Q: What does r²SCAN+rVV10 give for a free-standing 2D crystal of monoclinic Hf2SnS6 in No. 12 (2-layer)?
A: The hole mass (harmonic mean over directions) is 0.455 m_e.